Simulation summary

Calculations on a W atom (bonded to 5 S at 2.37 to 2.41 Å; 2.4 Å from the defect's centre; 3.0 Å into the monolayer WS2 from the other interface) at an S vacancy (charge -1; spin moment 1 μB; 1.5 Å into the monolayer WS2 from the interface) in a stack of non-crystalline HfO2 on top of a single WS2 monolayer with PBEsol ΔSCF on HSE06+D3(BJ) geometries (remark: atoms' shifts narrowly missed their lab check; one small model of the interface) yield a W 4f binding-energy shift excluding final-state screening, vs. the same atom with no defect of -0.73 eV and a final-state contribution to the W 4f core-level shift relative to the same atom without the defect of -0.07 eV.